gaseous Ru(C6H6)(cod), name: (benzene)(1,5-cyclooctadiene)ruthenium by G0W0@ωB97X-D3(BJ)//ωB97X-D3(BJ) (remark: not checked against measurements) → binding energy of occupied level 13, counted from the highest, with levels of like energy grouped 13.9 eV, binding energy of occupied level 14, counted from the highest, with levels of like energy grouped 14.5 eV, binding energy of occupied level 15, counted from the highest, with levels of like energy grouped 14.9 eV, binding energy of occupied level 16, counted from the highest, with levels of like energy grouped 15.1 eV, binding energy of occupied level 17, counted from the highest, with levels of like energy grouped 15.2 eV, binding energy of occupied level 18, counted from the highest, with levels of like energy grouped 15.8 eV
Zn2SnO4 (P4122), with 12.5% of Zn replaced by Ga (3.1 × 10^21 cm^-3), uncharged dopants in a regular array, each next to 6 oxygen atoms, r2SCAN lattice as before doping, point symmetry 2 at the dopant, SOC ignored by LAK on r2SCAN geometries (remark: the same calculation in HSE06 missed its lab check; another form is close in energy, and other methods may prefer it) → optical bandgap increase with EF raised rigidly in the undoped host bands to give the same electron count 1.902 eV, m*e,opt of the undoped host in the RBA at matched carrier density 0.575 m_0, unscreened plasma energy of the undoped host in the rigid-band approximation at the same electron concentration 2.72 eV
Os2Al3 (No. 139), isolated [100] nanowire with a diameter of 1.5 nm, made, modeled as a periodic Al24Os16 cell of 40 atoms by RPBE on rescaled r2SCAN geometries (remark: functionals differ widely on its moments; its moments gain little, and may vanish with more k-points) → maximum atomic magnetic moment 0.12 μB, minimum local magnetic moment (negative if antiparallel to the largest) -0.08 μB, signed sum of atomic magnetic moments in the 40-atom cell 0.07 μB
fluorinated monoclinic HfO2(-111) surface (18.3 F/nm²), Al atom (bonded to 3 Cl, and to F of the surface) of intact adsorbed AlCl3, 0.76 nm⁻² coverage by PBEsol ΔSCF on r2SCAN+rVV10 geometries (remark: not checked against measurements; the surface is metastable, as it has a lower form; a bond of the surface opens) → Al 2p3/2 chemical shift referenced to the aluminum atom bonded to 3 Cl in the free AlCl3 molecule -0.60 eV
hydroxylated rutile SnO2(110), with 4.7 terminal OH and 4.7 bridging OH per nm², ordered monolayer of the aminosilane C12H29NSi (O-H* + R-SiMe2(NMe2) → O-SiMe2R* + HNMe2, R = octyl) by optB88-vdW on rev-vdW-DF2 geometries (remark: not checked against measurements; sensitive to the slab's thickness; a small difference, which magnifies errors) → reaction energy ΔEr per molecule inserted into the monolayer (from 2.33 to 3.11 molecules/nm², negative if downhill) 0.5 eV
In-Zn-O in the amorphous phase (In:Zn at. ratio 2:1), O atom (neighbours Zn at 2.05 Å (which has 4 O), In at 2.10 Å (5 O), In at 2.22 Å (7 O), In at 2.24 Å (5 O); 3.9 Å from the defect) at an O vacancy holding one H (charge +1; as H on metal; the missing O was bonded to 4 In and 1 Zn; nearest metals Zn at 2.1 Å, In at 2.3 Å, In at 2.3 Å, In at 2.5 Å and In at 2.7 Å) by LAK on r2SCAN geometries (remark: such values missed their lab check; a learned potential made the glass) → ¹⁷O quadrupolar coupling constant C_Q 0.89 MHz, quadrupole asymmetry parameter η 0.63
Si, substitutional cadmium, total spin moment of 3 μB in the +1 charge state and 2 μB in the 0 charge state by DD-r2SCAN (remark: the spin is unsure; such values missed their lab check) → full width at half maximum of the emission band at 0 K for electron capture at charge +1 0.13 eV
C vacancy near the interface of a SiO2 layer on 4H-SiC(1-100), 1.2 Å into the 4H-SiC from interface 2, at a site bonded to 4 Si, Fermi level at the VBM of 4H-SiC, against graphite by hybrid DFT (HSE06) (remark: one site in one model; the carrier is trapped on other atoms nearby; involves a charge that breaks a bond of the interface's own; not checked against measurements) → ΔHf (q = -2) 9.99 eV